| formula | symmetry | case | method | remark | substitution energy E<sub>sub</sub> [eV] |
|---|---|---|---|---|---|
| α-GeSe | - | Se-site C (CSe), substitution level 1/16 | LDA | - | 4.1 |
| NiWO<sub>4</sub> | No. 13 | Ni-site Au (AuNi), substitution level 1/4 | optPBE-vdW | not the ground state; doubtful: it includes the strain energy of another functional's geometry | 3.2 |
| Sr<sub>2</sub>ZnAl<sub>3</sub> | No. 8 | Sr-site Ca (CaSr) (site 2 of 2), substitution level 1/8 | HSE06 | - | -0.1 |
| pyrite-type PdN<sub>2</sub> | No. 205 | Pd-site Cr (CrPd), substitution level 1/16 | MS-B86bl | doubtful: it includes the strain energy of another functional's geometry | -1.5 |
| VSn3S6Se2 | P2/m | Pb substituting for Sn (site 2 of 3), 1 in 6 | r²SCAN | doubtful: it includes the strain energy of another functional's geometry | 1.0 |
| Ta<sub>3</sub>Nb<sub>2</sub>VC<sub>6</sub> | No. 156 | Ta-site Ti (Ti<sub>Ta</sub>) (site 2 of 3), substitution level 1/12 | r²SCAN | doubtful: the cells may differ in a second way, such as a distortion that only some of them made, so their differences needn't come from the stated change | -1.0 |
| Ca4IrO6 | R-3c | Bi substituting for Ir, 1 in 4 | PET-OMat-S+D3(BJ) (machine-learned potential) | - | 0.3 |
| K<sub>2</sub>LiGaAs<sub>2</sub> | No. 64 | Ga-site Zn (ZnGa), substitution level 1/4 | r2SCAN+rVV10 | - | 0.8 |
| Mg<sub>4</sub>Au<sub>2</sub>Ag<sub>3</sub> | No. 164 | Ag-site Pd (PdAg) (14-fold site), substitution level 1/12 | PET-OMat-S (machine-learned potential) | - | -0.7 |
| PrPd3S4 | Pm-3n | yttrium replacing praseodymium (Y(Pr)), site fraction 1/4 | MACE-MPA-0 (machine-learned potential) | - | 0.1 |
| TiSi2-type RuAl<sub>2</sub> | - | Ru-site Cu (CuRu), substitution level 1/8 | PBEsol | - | 2.7 |
| Ru2Cl5Br | Amm2 | S substituting for Cl (site 1 of 3), 1 in 20 | rVV10 | - | 0.6 |